Calculated properties

crystal; symmetry; system; theory; remark; result
monoclinic LiH3SO; C2/m; -; HSE06+D3; -; atomic volume 11 Å3/atom
tetragonal Nb7Au; P4/mmm; at 8 GPa; DFT (PBEsol); -; atomic volume 17 Å3/atom
Ge4SSe2Te; R3m; -; PET-MAD-S 1.6 (machine-learned potential); -; "second-order elastic constant C44 33.79 GPa; ν_VRH 0.215; aggregate compressional wave velocity V_P 3.426 km/s; polycrystalline transverse sound velocity 2.065 km/s; Debye temperature from elastic constants 235.2 K"
monoclinic Sr5SeS3Te; Cm; -; r2SCAN meta-GGA; -; "reciprocal of the direction-averaged inverse hole effective mass 0.527 m₀; frequency of the highest optical mode at Γ in the computed cell 228.2 cm⁻¹; mixing energy relative to Sr5Se4Te and Sr5S4Te in the I4/m structure 3.282 meV atom⁻¹"
monoclinic InAgAs2; P2/m; -; DFT (PBEsol); -; atomic volume 22 Å3/atom
cubic NbPtAg4; F-43m; on the lattice of NbPtCu4; HSE06 hybrid DFT; without LO-TO splitting; highest phonon wavenumber at q = 0 (without LO–TO splitting) 537 cm⁻¹
cubic IrAsTe; P213; on the lattice of IrSbTe; r2SCAN meta-GGA; -; "mean distance to the closest neighbouring atom 2.647 Å; average As-site bond length (4 nearest neighbors) 2.640 Å"
NbCu2Zn3; P4/mmm; -; DFT (PBEsol); -; atomic volume 13 Å3/atom
triclinic Zn3HgW2O8; P1; -1.2% uniaxial strain along [001]; LC-ωPBE; -; calculated min. direct gap 6.383 eV
trigonal Rh2In2Sn; P-3m1; +3% biaxial strain in the (0001) plane, other dimensions held; HSE06 hybrid DFT; -; "average DOS within approximately ±0.2 eV of the Fermi level 0.376 states/eV per atom; E_strain 30.92 meV atom⁻¹; average of the two in-plane principal stresses (tension taken as positive) 7.997 GPa"
rhombohedral ordered InAs0.8Sb0.2; R3m; -; optB88-vdW; -; atomic volume 31 Å3/atom
triclinic GaB4As3PSb; P1; -; DFT-LDA; -; calculated min. direct gap 1.651 eV
Cd2OSe; P3m1; at 1 GPa; PET-MAD-S 1.6 (machine-learned potential); -; atomic volume 21 Å3/atom
monoclinic Zn4TaPN6; Cm; -; DFT (PBEsol); -; "frequency of the lowest Γ-point optical mode (negative values denote imaginary frequencies) 109.5 cm⁻¹; orientationally averaged electronic relative permittivity ε_r,∞ 6.407; mean long-wavelength refractive index 2.531"
rhombohedral AgRhSe2; R-3m; -; HSE06 hybrid DFT; -; calculated min. direct gap 1.295 eV
orthorhombic Li2CaCl2Br2; Cmmm; -; r2SCAN meta-GGA; -; atomic volume 24 Å3/atom
orthorhombic HfPb; Cmcm; -; DFT (PBEsol); without LO-TO splitting; highest phonon wavenumber at q = 0 (without LO–TO splitting) 151 cm⁻¹
Sc4AsSb2Bi; P2/m; -; HSE06 hybrid DFT; -; calculated E_g 0.0 eV
orthorhombic ordered Al0.5In0.5Te; I222; -; HISS; -; reciprocal of the direction-averaged inverse hole effective mass 0.294 m₀
rhombohedral BaMgTl2Cl6; R-3; -; HSE06 hybrid DFT; without LO-TO splitting; highest phonon wavenumber at q = 0 (without LO–TO splitting) 246 cm⁻¹
rhombohedral MgSnGe2O6; R3; -; HSE06 hybrid DFT; -; "calculated min. direct gap 4.037 eV; reciprocal of the direction-averaged inverse hole effective mass 0.846 m₀"
Cd2Si2P3Sb; C2; on the lattice of Cd2Si2P3As; r2SCAN meta-GGA; without LO-TO splitting; highest phonon wavenumber at q = 0 (without LO–TO splitting) 505 cm⁻¹
orthorhombic Ba2MgCd3Ge4; C222; -0.5% biaxial strain in the (001) plane; DFT (PBEsol); -; frequency of the lowest Γ-point optical mode (negative values denote imaginary frequencies) 32.12 cm⁻¹
CdGaAlSSe3; P1; -2% biaxial strain in the (001) plane; SevenNet-0 (machine-learned potential); -; frequency of the lowest Γ-point optical mode (negative values denote imaginary frequencies) 59.91 cm⁻¹
trigonal PbSi5C6; P31m; -; HSE06 hybrid DFT; doubtful; electron effective mass 0.37 m₀
tetragonal Mo2Ag2Cu; I4mm; +1.6% uniaxial strain along [001]; DFT (PBEsol); -; atomic volume 15 Å3/atom
cubic ordered Sr0.5Ca0.5Cd; Fm-3m; -; PET-MAD-S 1.6 (machine-learned potential); -; atomic volume 30 Å3/atom
cubic Cr2Co; Fd-3m; -1.5% biaxial strain in the (111) plane, other dimensions held; DFT (PBEsol); -; frequency of the lowest Γ-point optical mode (negative values denote imaginary frequencies) 142.1 cm⁻¹
K3AuI2; I4/mmm; -; HSE06 hybrid DFT; -; "second-order elastic constant C13 3.58 GPa; second-order elastic constant C33 25.09 GPa; second-order elastic constant C44 3.66 GPa; ν_VRH 0.274; aggregate compressional wave velocity V_P 2.279 km/s; polycrystalline transverse sound velocity 1.271 km/s"
trigonal ordered MgSe0.125Te0.875; P3m1; -; r2SCAN meta-GGA; -; formation energy per atom -1.1 eV atom⁻¹
CsInS2; I-4m2; -; MACE-MPA-0 (machine-learned potential); -; formation energy per atom -0.9 eV atom⁻¹
tetragonal CuGa2S4; I-4; -; MACE-MPA-0 (machine-learned potential); -; "second-order elastic constant C44 29.70 GPa; ν_VRH 0.281; aggregate compressional wave velocity V_P 4.130 km/s; polycrystalline transverse sound velocity 2.281 km/s; Debye temperature from elastic constants 275.7 K"